[RPBE//r2SCAN+rVV10] amorphous SiO₂ with a surface OH concentration of 4.1 per nm², reaction O-H* + SiMe2(NMe2)2 → O-SiMe(NMe2)2* + CH4 (first ligand exchange), lateral cell area of 1.45 nm² (remark: not checked against measurements; one patch of a glass that a learned potential made): adsorption energy before reaction (negative if bound) = 0.07 eV, reaction energy (from the separated reactants to the separated products) = -1.09 eV
[rev-vdW-DF2//r2SCAN+rVV10] otherwise Cl-terminated Si(001)-(2×1), reaction C2H4(g) → C2H4* (addition to dangling bonds; one C atom bonds to each site) at the two atoms of one dimer (bare Ge and bare Ge), lateral cell area of 2.36 nm² (remark: not checked against measurements): adsorption energy before reaction (negative if bound) = -0.89 eV, reaction energy (from the separated reactants to the product) = -1.43 eV
[HSE06-D3(BJ)//r2SCAN+rVV10 with a ωB97M-V cluster correction] Cl-covered Si(001)-2×1, strained by −3.0% in its plane, reaction H(g) + Cl* → HCl(g) (abstraction by a radical) at a surface Si atom, 2.22 nm² cell (remark: not checked against measurements): adsorption energy before reaction (negative if bound) = 0.01 eV, reaction energy (from the separated reactants to the separated products) = -0.30 eV, reaction energy (from the separated reactants to the adsorbed products, before desorption) = -0.51 eV, desorption energy of the gaseous product = 0.22 eV
[HSE06-D3(BJ)//r2SCAN+rVV10] hydroxylated monoclinic-phase HfO₂ (001), bridging OH site density 7.6 per nm², reaction O-H* + Ti(OiPr)4 → O-Ti(OiPr)3* + iPrOH (first ligand exchange), lateral cell area of 1.06 nm² (remark: not checked against measurements): adsorption energy before reaction (negative if bound) = -2.66 eV, reaction energy (from the separated reactants to the separated products) = -2.21 eV, reaction energy (from the separated reactants to the separated products, at the best site found) = -2.56 eV, reaction energy (from the separated reactants to the adsorbed products, before desorption) = -2.78 eV, desorption energy of the gaseous product = 0.58 eV
[HSE06-D3(BJ)//r2SCAN+rVV10] AlN(0001), with three F for every four top Al atoms, etch step *AlF2 + HF(g) → *AlF2-F + H (on 1 N) (HF splitting its H-F bond), 1.00 nm² slab model (remark: not checked against measurements; the polar slab has an unscreened field): adsorption energy before reaction (negative if bound) = -1.62 eV
[r2SCAN+rVV10] Ge(110) surface covered with adsorbed chlorine, reaction SiH4(g) + Cl* → H* + SiH3Cl(g) (exchange with a surface group; the two bonds swap partners) at a surface Ge atom, lateral cell area of 1.36 nm² (remark: not checked against measurements; includes the strain of a crowded layer): adsorption energy before reaction (negative if bound) = -0.20 eV, reaction energy (from the separated reactants to the separated products) = -0.62 eV, reaction energy (from the separated reactants to the adsorbed products, before desorption) = -0.88 eV, desorption energy of the gaseous product = 0.25 eV
[ωB97M-V//r2SCAN+rVV10] amorphous AlOF, ligand transfer F* + SiCl2(CH3)2 → Cl* + SiFCl(CH3)2, which hands Cl to a top Al atom (originally bonded to 4 F and 2 O), 1.39 nm² cell (remark: not checked against measurements; one site of one small amorphous model; the starting site has a lower form): adsorption energy before reaction (negative if bound) = -0.82 eV, reaction energy (from the separated reactants to the separated products) = -0.17 eV, reaction energy (from the separated reactants to the adsorbed products, before desorption) = -1.31 eV, desorption energy of the gaseous product = 1.14 eV
[r2SCAN+rVV10] β-phase Si₃N₄(0001) with mixed surface termination, 6.0 NH₂ plus 6.0 NH per nm², etch step (*N)2SiF2 + H(g) → (*N)SiHF2 + *N• (H• breaking the Si-N back bond, from the Si side; once the site has reacted with 1 HF; the site also has a dative bond to *NH2), A = 1.50 nm² per surface cell (remark: not checked against measurements): adsorption energy before reaction (negative if bound) = -0.16 eV, reaction energy (from the separated reactants to the product) = 0.25 eV